1. rutile GeO2 (space group P4_2/mnm, No. 136), +1.5% biaxial strain in the (001) plane, other dimensions held: PBEsol E(ε) − E(0) 5.528 meV per atom, avg. in-plane stress (+ = tension) 6.135 GPa